Simulation summary

Within r2SCAN+rVV10 with HSE06 band edges, orthorhombic perovskite-type LaGaO3(100) covered by Pd(001) is found to have a Schottky barrier height for electrons of 2.64 eV.
Within r2SCAN+rVV10, the P4/nmm LaCuOSe(100)/Cmcm CaPtO3(010) interface is found to have a smallest cross-interface atomic separation of 2.23 angstrom and an interface dipole Δ of 3.19 eV.
I-42d MgGeAs2(100) deposited on I-42d MgGeP2(001), fit 4 was studied in r2SCAN+rVV10 with dielectric-dependent hybrid r2SCAN band edges (remark: not checked against measurements), where its band offset VBM(MgGeAs2) − VBM(MgGeP2) equals 0.31 eV and its band offset CBM(MgGeAs2) − CBM(MgGeP2) equals -0.27 eV.
an YCu2 contact on F-terminated diamond(111) was studied in r2SCAN with HSE06 band edges (remark: this method failed its lab check), where its Schottky barrier height for electrons equals 0.36 eV and its Schottky barrier height for holes equals 4.93 eV.
Within r2SCAN+rVV10, the C2/m Al2O3(100)/Fm-3m Pt(100) interface (remark: this method missed its lab check) is found to have a bulk static ε_r of the film material along the surface normal of 8.03 and a surface-normal component of the film material's bulk electronic dielectric tensor of 3.01.
Within r2SCAN+rVV10, the P63/mmc Ti(0001)/Fm-3m Na2Te(111) interface (remark: this method failed a lab check: work of separation) is found to have an interface separation energy of 0.86 J/m2.
the P4/mmm MnPt(001)/I4mm BaSrTi2O6(110) [perovskite (100)] interface was studied in r2SCAN+rVV10, where its smallest cross-interface atomic separation equals 1.97 angstrom and its interface dipole Δ equals 0.36 eV.
Within r2SCAN+rVV10, litharge-type SnO(001) covered by Ni(111) (remark: this method failed its lab check) is found to have a work of interfacial separation per unit area of 1.81 J/m2, a W_ad (capped at 2γ_metal) of 1.81 J/m2 and a Young's contact angle of 106 °.